Computed values

[r2SCAN] Zn at the Σ3 (112)[1-10] symmetric tilt grain boundary of bcc W, substituting on the most open W site, one solute atom per 0.74 nm² (remark: this method missed its lab check): segregation energy from a substitutional site in bulk W (negative if bound) = 0.14 eV